With HSE06, we obtain for Ru on Mo's site in 2H-MoTe2 (P63/mmc) (remark: less sure for a partly filled d or f shell; a lower state may be missing) an acceptor ionization energy (1-/0) of 0.88 eV and a (1-/0) level's depth below the conduction band minimum of 0.33 eV.
With r2SCAN+rVV10, we obtain for As on Bi's site in rhombohedral Bi2Te3 (R-3m) a Bader charge of the As atom in charge state 0 of 0.21 e.
Calculations on the band of the O-H stretch of weakly hydrogen-bonded OH bonded to Ga (6 modes per cell) on GaN(10-10) passivated with one OH group on every outermost Ga and one H atom on every outermost N (supercell cross-section 1.0 nm²) with PBEsol yield an average bond length for the stretching mode of 0.979 Å.
Calculations on a surface F atom (bonded to 2 Ga; 0.2 Å below the surface's top heavy atom; one of 4 alike) of fluorinated β-Ga2O3(010), with 2.9 terminal F and 8.7 bridging F per nm² with HSE06 ΔSCF on r2SCAN+rVV10 geometries (remark: its lab check passed, but had no case like this; the surface is metastable, as it has a lower form) yield a F 1s ionization potential (IP, relative to vacuum, aligned to one experimental line) of 692.24 eV.
With r2SCAN, we obtain for NbRh3 (No. 194) an a-axis lattice constant of 5.503 Å and a cell parameter along the c axis of 4.409 Å.
With HSE06-D3(BJ) on r2SCAN+rVV10 geometries, we obtain for an individual He atom on a defect-free, free-standing trigonal prismatic (1H) MoS2 monolayer (at the bottom of the physisorption potential well) a theoretical E_LUMO − E_HOMO at Γ (81 sheet atoms per periodic cell) of 2.17 eV.
With rev-vdW-DF2, we obtain for the dissociation of adsorbed Ti(NH3)I into adsorbed Ti(NH2)I and H on the N/Ti-terminated TiN(100) surface (remark: this method missed its lab check) a reaction barrier measured from the adsorbed reactant of 0.42 eV.
Calculations on the product complex of the gas-phase reaction Hf(CH3)2Cp2 + HOSiH2OSiH2OH → Hf(OSiH2OSiH2OH)(CH3)2Cp + CpH (singlet; second reactant: a molecular model of a pair of neighbouring silanols; surface modeled: silica) with ωB97X-D3(BJ) yield an entropy difference ΔS vs. free reactants (298 K, 1 bar) of -189.8 J/(mol K), a length of the additional Hf-O bond between the two reactants of 2.47 Å, a Hf-O Mayer bond order (extra bond between the reactants) of 0.26 and a net Hirshfeld charge on the first reactant moiety of 0.19 e.